DFT results

Within r2SCAN-D4//ωB97X-D3(BJ), the polar dissociation of an isolated SiF2Cl molecule to SiFCl⁺ and F⁻ by electron impact (remark: not checked against measurements) is found to have a 0 K thermochemical threshold energy of 11.38 eV.